First-principles data

formula, symmetry, system, theory, remark, result
"slab model of the orthorhombic Pca21 HfO₂ (100) surface (free-standing, 8 cation layers)", -, "polar axis along c, clean surfaces", r²SCAN+rVV10, this method missed its lab check, "change from the bulk in the spacing between cation layers 1 and 2 (counted from the surface, mean of both faces) 1.3 %; change from the bulk in the spacing between cation layers 2 and 3 (counted from the surface, mean of both faces) 0.7 %; change from the bulk in the spacing between cation layers 3 and 4 (counted from the surface, mean of both faces) 0.3 %; change from the bulk in the spacing between cation layers 4 and 5 (counted from the surface, mean of both faces) 0.2 %"
α-cristobalite SiO2(101) with 4.9 single silanols per nm², -, "etch step (*CH2)SiF2(CH3) + HF(g) → *CH3 + SiF3(CH3)(g) (HF breaking the last Si-C back bond), 1.63 nm² cell", r²SCAN+rVV10, -, Si-F distance at the transition state (a bond that the reaction forms) 1.84 Å; C-H distance at the transition state (a bond that the reaction forms) 1.31 Å; F-H distance at the transition state (a bond that the reaction breaks) 1.24 Å; Si-C distance at the transition state (a bond that the reaction breaks) 2.06 Å; lower bound on the transition state's imaginary frequency 795 cm-1
the reaction MoO2(C2H5)I* → MoO2I* + C2H5* on Mo(110), -, -, RPBE//rev-vdW-DF2, -, activation barrier from the adsorbed reactant 0.48 eV
substitutional chlorine impurity (Cl_O) in amorphous InGaZnO₄ prepared by melt quenching at 270 K/ps, -, "EF = E_CBM, μ referenced to ½Cl₂ and ½O₂", HISS, a learned potential made the glass; not checked against measurements, standard deviation over sites of the formation energy (charge +1) 0.87 eV
gaseous AlH(PH3)⁺, -, "doublet, cation of: hydrido(phosphine)aluminium", ωB97X-D3(BJ), -, zero-point energy 0.894 eV; lowest harmonic wavenumber 66 cm-1; highest harmonic wavenumber 2558 cm-1
H-terminated Si(111) (one H per top Si atom) with 5.2 H per nm² replaced by Cl, -, "reaction H(surface) + 1/2 Cl2(g) → Cl(surface) + 1/2 H2(g), periodic surface cell, 1.15 nm² in area", r²SCAN+rVV10, this method missed its lab check on metals, mean reaction energy (from zero up to this coverage) -1.80 eV
Si-terminated HfSi(210) (unit cell with b < c < a) with an adsorbed layer of CN, -, slab area 1.07 × 10⁻¹⁴ cm² per cell, optB88-vdW//rev-vdW-DF2, not checked against measurements; the surface itself rearranges, "mean formation energy per adsorbate (6.5 per nm², against CH4(g), NH3(g) and H2(g)) 2.15 eV"
gas-phase reaction MoOF4 + SiH(NH2)3 → MoH(OSi(NH2)3)F4, -, second reactant: a molecular model of a hydride on nitride; surface modeled: silicon nitride, CCSD(T)//ωB97X-D3(BJ) (ωB97X-V for some structures), "not checked against measurements; the new group bends back onto the metal, which a surface may not allow", reaction enthalpy at 298 K -27.7 kJ/mol
Pt on Mo's site beside an adatom of H in free-standing monolayer 2H-MoS2, -, -, r²SCAN+rVV10, not checked against measurements, binding energy (positive if they attract) (between neutral defects) 2.19 eV
anatase TiO2, I41/amd, "N on O's site, charge -1, C2v symmetry, atom: the defect's N, with 3 Ti as neighbours", r²SCAN, -, "single-atom (Einstein) wavenumber (stiffest axis, with all other atoms held) 802 cm-1; single-atom (Einstein) wavenumber (middle axis, with all other atoms held) 591 cm-1; single-atom (Einstein) wavenumber (softest axis, with all other atoms held) 300 cm-1"
Zn on Hf's site near the interface of amorphous HfO2 on amorphous InGaZn4O7, -, "1.0 Å into the amorphous HfO2 from interface 1, at a site bonded to 5 O", HSE, one site in one model; a metastable level; this method missed its lab check; includes rebonding, vertical level above valence band of amorphous InGaZn4O7 (charge +1 to 0) 2.99 eV; relaxation energy after the vertical transition (charge +1 to 0) 1.79 eV; mass-weighted displacement ΔQ between the charge states (+1/0) 15.9 amu^½ Å
elementary step CHCHCHC* + * → CCHCHC* + H* on Ru(0001), -, -, RPBE//rev-vdW-DF2, -, activation barrier from the adsorbed reactant 0.33 eV
isolated neutral La–Hg diatomic system, -, "lowest state found, referenced to the free atoms", scalar-relativistic ωB97M-V, not checked against measurements, interaction energy (0.9 Å apart) 573.7 eV; interaction energy (1 Å apart) 359.3 eV; interaction energy (1.1 Å apart) 228.3 eV; interaction energy (1.2 Å apart) 147.8 eV; interaction energy (1.3 Å apart) 97.58 eV; interaction energy (1.4 Å apart) 65.56 eV
gaseous NEt, -, name: ethylnitrene, r²SCAN-D4//ωB97X-D3(BJ), this method's mean absolute error is over its lab check's limit, adiabatic electron affinity 0.29 eV
amorphous In-Zn mixed oxide with a molar In-to-Zn ratio of 1:3, -, "Zn atom (neighbours O at 1.96, 1.96, 2.14, 2.25 and 2.45 Å; H at 2.00 Å; nearest metal Zn at 2.74 Å; 2.0 Å from the defect) at interstitial H (charge 0; as H on metal; nearest metals Zn at 1.7 Å, Zn at 2.0 Å, Zn at 2.2 Å, Zn at 2.7 Å and Zn at 2.8 Å)", r²SCAN, a learned potential made the glass; the structure isn't a minimum in HSE06; this form is never the stable one in HSE06, net s spin on the atom (in its PAW sphere) -0.006 electrons; net p spin on the atom (in its PAW sphere) -0.001 electrons; net d spin on the atom (in its PAW sphere) 0.015 electrons
β-Si₃N₄, -, "H interstitial next to the H interstitial, charge -1, spin 1/2, about Cs symmetry, nucleus: N with 3 Si at 1.70 to 1.74 Å, 1.74 Å from the atom with the most spin", PBEsol on HSE06 geometries, this charge is never the stable one, isotropic ¹⁴N hyperfine coupling a 56.5 MHz; axial ¹⁴N hyperfine coupling b (A∥ = a + 2b) 2.80 MHz; quadrupole coupling eQVzz/h of ¹⁴N -1.77 MHz; net spin on the atom (in its Voronoi cell) 0.082 electrons
the gas-phase ligand exchange Ru(CH3)Cp(CO)2 + BH3 → RuHCp(CO)2 + BH2CH3, -, -, PW6B95-D3(BJ)//ωB97X-D3(BJ), not checked against measurements, "activation enthalpy at 298 K (from separated reactants, singlet path) 68.0 kJ/mol"
gaseous AsH2(NEtMe), -, name: (ethylmethylamino)arsine, ωB97X-D3(BJ), -, Hirshfeld charge on the As atom 0.16 e; least positive Hirshfeld charge on one lone H on the central As -0.04 e; most positive Hirshfeld charge on one lone H on the central As -0.02 e; Hirshfeld charge on the ethylmethylamido ligand -0.09 e
rutile cell of 16 TiO₂ formula units with 2 Ti replaced with Dy and 1 O atom removed, -, "minimum-energy configuration among those tried, relaxed to σ = 0, SG P1, ideal rutile axes a ≤ b, one domain, 0 K, constant strain", LDA, "the same calculation in r2SCAN+rVV10 missed its lab check; the rutile cell is partly reconstructed; the rutile cell can't hold a distortion that may lower it; the cell is polar, so this may be a frozen ferroelectric's response; undoped rutile TiO2 comes out much too soft", lowest principal static permittivity 35.3; middle principal static permittivity 72.4; highest principal static permittivity 180
the gas-phase dissociation ZnMe2(NCMe) → ZnMe2 + MeCN, -, NCMe: acetonitrile, PBE0-D3(BJ)//ωB97X-D3(BJ), not checked against measurements, bond dissociation energy at 0 K 0.15 eV
a-Ta₂O₅ (4.7 OH/nm²), -, "reaction O-H* + Hf(NMe2)4 → O-Hf(NMe2)3* + HNMe2 (Hf(NMe2)4 = tetrakis(dimethylamido)hafnium) at a full inhibitor layer of bis(dimethylamino)dimethylsilane (bound by SiMe2(NMe2)2 + H* → SiC4H12N* + C2H7N; 3.1 per nm²), less one molecule per cell,, supercell area 1.27 nm², p_gas = 10 Pa", transition-state theory on r²SCAN+rVV10, "not checked against measurements; from a constrained structure, not a true saddle; one patch of a glass that a learned potential made; the slab has a lower form; with estimated vibrations", Arrhenius activation energy of the reaction from the adsorbed state (250 °C) 0.37 eV; log10 of the prefactor of the reaction from the adsorbed state in s⁻¹ (250 °C) 8.5; log10 of the rate constant of the reaction from the adsorbed state in s⁻¹ (250 °C) 4.9; log10 of the reverse rate constant in s⁻¹ (250 °C) 4.8; log10 of the reaction probability per collision (250 °C) -6.1
dissociation of adsorbed NO into adsorbed N and O on Al/Co-terminated CoAl(110), -, -, harmonic transition-state theory on r²SCAN+rVV10//rev-vdW-DF2, the same calculation in rev-vdW-DF2 missed its lab check on barriers; the slab's lower magnetic state isn't used, "log10 of the forward rate constant in s⁻¹ (200 °C) 10.0; log10 of the forward rate constant in s⁻¹ (300 °C) 10.4; log10 of the forward rate constant in s⁻¹ (400 °C) 10.7; log10 of the backward rate constant in s⁻¹ (300 °C, per site at unit coverages) -11.3"
TiN, Fm-3m, interstitial Mo, r²SCAN, not checked against measurements, solution energy (against bulk Mo) 10.74 eV
bixbyite In₂O₃, "Ia-3, no. 206", "W incorporated on the In sublattice, In(C2) site, q = +3, without phonon-carrier scattering", PBEsol (partly with r²SCAN force constants) + T-matrix and Boltzmann transport, the same calculation in r2SCAN missed its lab check on dopants that give free carriers; the defect's scattering is probably a little low, lattice thermal conductivity at 300 K (1e17 defects/cm³) 12.8 W/(m K); lattice thermal conductivity at 300 K (1e18 defects/cm³) 12.7 W/(m K); lattice thermal conductivity at 300 K (1e19 defects/cm³) 12.4 W/(m K); lattice thermal conductivity at 300 K (1e20 defects/cm³) 10.1 W/(m K); lattice thermal conductivity at 300 K (1e21 defects/cm³) 5.71 W/(m K)
the gas-phase reaction OCHNCO → NHCO + CO, -, -, CCSD(T)//PBE0-D3(BJ), the same calculation in ωB97M-V missed its lab check on main-group barriers, activation enthalpy at 298 K (one step) 227.1 kJ/mol
first transition state in the aqueous cleavage of the Si-O bond of Si(CH2SiH3)(OH)2-OSiH3 (a cluster model of a low-k film or a silane's monolayer) by H3PO4, -, "3 further explicit waters, etchant at 1 mol/L, associative path; at this point: Si-O forms", ωB97M-V/SMD//B3LYP-D4, -, Si-O Wiberg bond order (bond to the leaving group) 0.63; intrinsic atomic orbital charge on the central Si 1.79 e; intrinsic atomic orbital charge on the leaving O -1.03 e; Si-O Wiberg bond order (forming bond) 0.24
B20 CoSi(001) / 7 atomic planes of N-terminated rock-salt TiN(111) / B20 CoSi(001) junction, -, "layers given from bottom to top, coincidence supercell of 5:12:5 surface cells, strain ≤ 2.4%, close-packed directions rotated by 7° then 7° from one crystal to the next", PBEsol + Landauer transport, "the same calculation in r2SCAN missed its lab check on sharp joins of pure metals; an idealized interface; may not be converged; sensitive to the cell, as the crystal has few channels; its magnetic state is unsure", specific resistance 33.2 fΩ m²; mean electron reflection probability 70.8 %; Landauer conductance per area 0.02130 ×10¹⁵ S/m²
gaseous Ir(EtCp)(cod), -, "name: (1,5-cyclooctadiene)(ethylcyclopentadienyl)iridium", ωB97M-V//ωB97X-D3(BJ), the ion is at best metastable, C 2p share of the extra electron's orbital in the relaxed anion 44 %; Ir 5d share of the extra electron's orbital in the relaxed anion 39 %; Ir 6s share of the extra electron's orbital in the relaxed anion 6 %; share of the extra electron's orbital in the relaxed anion that lies outside the free atoms' occupied shells 6 %; root-mean-square radius of the extra electron's orbital in the relaxed anion 2.2 Å
"slab model of the orthorhombic Pca21 Hf₀.₅Zr₀.₅O₂ (100) surface (free-standing, 6 cation layers)", -, "polarization along the c axis, alternating Hf/Zr layers, coverage of 2 NH₃ per 26 Å² on each surface", HSE06 on r²SCAN+rVV10 geometries, not checked against measurements; sensitive to the arrangement of H, "vacuum level at the polarization's positive face minus that at its negative face -0.72 eV; change in ionisation energy from the bare film (from the bulk band edge, mean of both faces) -3.45 eV"
α-BeO, -, vanadium incorporated on the Be sublattice, r²SCAN, -, unpaired electrons (charge +3) 0.0; unpaired electrons (charge +2) 1; unpaired electrons (charge +1) 2; unpaired electrons (charge 0) 3; unpaired electrons (charge -1) 4; unpaired electrons (charge -2) 5
CHCHCCC adsorbed on Ni/Si-terminated NiSi(111), -, -, RPBE//rev-vdW-DF2, the same calculation in rev-vdW-DF2 missed its lab check, formation energy (against CH4(g) and H2(g)) 8.53 eV
bare Co(0001) vs. a-SiO₂ (4.1 OH/nm²), -, "initial uptake of (ethylcyclopentadienyl)(pyrrolyl)ruthenium with no inhibitor, 10 Pa precursor partial pressure", transition-state theory on r²SCAN+rVV10 (no better than guessing on published processes), "this method missed its lab check on sticking probabilities; first steps on ideal surfaces, not a film's selectivity; one patch of a glass that a learned potential made; the slab has a lower form; this approach missed its lab check on selectivity; uptake on Co(0001) may be too high; uptake on SiO2 is rough", log10 of the uptake rate on Co(0001) over that on SiO2 (250 °C) 5.8; log10 of the uptake rate on Co(0001) over that on SiO2 (350 °C) 4.9